DFT results

[r²SCAN] iron trigallide (P4₂/mnm): computed lowest direct bandgap = 0.88 eV